At the r2SCAN+rVV10 level, BF<sub>3</sub> adsorbed on the bare (111) facet of Cu (adsorbed as the whole molecule, 1.14 per square nanometre) shows a nearest nonbonded approach of adsorbate F to surface Cu of 3.08 Å and a largest change in B-F bond length on adsorption of 0.004 Å.